DFT results

We ran r²SCAN+rVV10 on LaGeP2 (P1) and found that its ΔH_f is -0.91 eV atom⁻¹.